Simulation summary

- cubic AsB (#216), Cr on the B site, q = +1, 2 unpaired spins: GGA-PBEsol (remark: from a small supercell, whose images affect the defect strongly) onsite force constant Φii of the chromium atom along any direction 16.8 eV/Å²
- Si, Cr substitutional, charge-neutral, N↑ − N↓ = 2: r2SCAN meta-GGA onsite force constant Φii of the chromium atom along any direction 10.9 eV/Å²
- wurtzite BeO (#186), Cr on the Be site, q = -1, 5 unpaired spins: r2SCAN meta-GGA smallest eigenvalue of the on-site force-constant matrix of Cr 12.4 eV/Å², Cr self-force constant in the principal direction of intermediate stiffness 12.4 eV/Å², largest eigenvalue of the on-site force-constant matrix of Cr 17.2 eV/Å²
- beta-N₄Si₃, Cr on the Si site, charge-neutral, N↑ − N↓ = 2: HSE06 hybrid DFT smallest eigenvalue of the on-site force-constant matrix of Cr 26.4 eV/Å², Cr self-force constant in the principal direction of intermediate stiffness 32.4 eV/Å², largest eigenvalue of the on-site force-constant matrix of Cr 34.7 eV/Å²
- 3C-CSi, Cr on the Si site, charge-neutral, N↑ − N↓ = 2: r2SCAN meta-GGA onsite force constant Φii of the chromium atom along any direction 21.8 eV/Å²
- Ge, Cr substitutional, q = -1, 3 unpaired spins: HSE06 hybrid DFT (remark: from a small supercell, whose images affect the defect strongly) smallest eigenvalue of the on-site force-constant matrix of Cr 8.7 eV/Å², Cr self-force constant in the principal direction of intermediate stiffness 8.7 eV/Å², largest eigenvalue of the on-site force-constant matrix of Cr 11.7 eV/Å²